First-principles data

Cs3H2F (Immm), (001) face, 6.5 Å slab by BLYP (remark: doubtful) => calculated band gap 2.15 eV
SrPd2Si2 (I4/mmm), (100) face, 4.3 Å slab by r2SCAN => calculated band gap 0.00 eV
Al5P3As2, film, in (010) orientation,, thickness ≈ 8 Å, indexed as {110} in the underlying cubic cell by HSE06 => calculated band gap 1.93 eV
CeO (cerium monoxide) (Fm-3m), (001) face, 14.8 Å slab by HSE03 => calculated band gap 0.00 eV
CsRhSe2 (P-3m1), (11-20) face, 11.6 Å slab by HSE06 => calculated band gap 1.21 eV
Ca3Mg2In2, film, in (001) orientation,, ~10 Å thick, indexed on the ordered crystal's axes, outermost Ca replaced by Ba by LDA => calculated band gap 0.00 eV
FePt4Ni3 (I4/mmm) by HSE06 => calculated band gap 0.00 eV
Sc4Pt2Ag (R-3m), (10-11) face, 11.8 Å slab by BEEF-vdW => calculated band gap 0.00 eV
AuSn (Pnma) by r2SCAN+rVV10 => calculated band gap 0.00 eV [measured: AuSn (B8_1, P63/mmc): band gap = 0 eV (a metal, no gap)]
MgZn2S3 (Imm2), (010) surface, 11.6 Å film by sX-LDA => calculated band gap 3.41 eV
RuCo2Cu (I-4m2), (100) surface, 7.0 Å film by HSE06 => calculated band gap 0.00 eV
V2MoCr (Fm-3m), (110) face, 6.3 Å slab by PBEsol => calculated band gap 0.00 eV
TiNb3C2N2 (I4/mmm) by HISS => calculated band gap 0.00 eV
Pt2Ni (I4/mmm), (100) face, 6.8 Å slab by HSE06 => calculated band gap 0.00 eV
BaSrCrO4 (P2_1/m) by HISS => calculated band gap 4.40 eV
PdZn5 (P-62m) by HSE06 => calculated band gap 0.00 eV
V4O2HF7 (P1) by vdW-DF2 => calculated band gap 0.74 eV
MAX-phase Mo2GaC, (10-10) face, 13.1 Å slab by HSE06 => calculated band gap 0.00 eV [measured: bulk Mo2GaC (MAX phase, P63/mmc): band gap = 0 eV (a metal, no gap)]
Li2HgSiSe4 (Pmn2_1) by HSE06 => calculated band gap 2.46 eV
LiCuAlGaSe4 (I-4) by r2SCANh => calculated band gap 1.96 eV
PtSi (platinum silicide), film, in (101) orientation,, ~8 Å thick, outermost Pt replaced by Pd by BEEF-vdW => calculated band gap 0.00 eV
In2AlNP2 (Imm2), (010) face, 5.9 Å slab by r2SCAN (remark: doubtful: the gap is so narrow that the bands may be crossed or inverted) => calculated band gap 0.05 eV
NbPtCu3Ni (R3m) by PBEsol => calculated band gap 0.00 eV
PtInF6 (C2/m) by PBEsol => calculated band gap 0.00 eV